Within optB88-vdW//rev-vdW-DF2, the RuO(CH3)F3* fragmentation step giving RuOF3* + CH3* on an Ru(0001) slab (remark: the same calculation in rev-vdW-DF2 missed its lab check; further bonds break past the saddle) is found to have an activation energy from the adsorbed reactant of 0.51 eV.